Computed values

| formula | space group | system | functional | result |
|---|---|---|---|---|
| orthorhombic Mg3ZnS3Se | Pmm2 | ε_biax = -1% in the (001) plane | DFT-PBEsol | lowest optical phonon at the zone centre (negative if imaginary) 57.28 cm⁻¹; mean electronic relative permittivity 4.737; long-wavelength refractive index (mean over directions) 2.176 |
| rhombohedral ordered Ga0.8Al0.2N | R3m | [1-100], [0001] shear strain component = +3.38% | DFT-PBEsol | mean electron effective mass 0.19 m_e |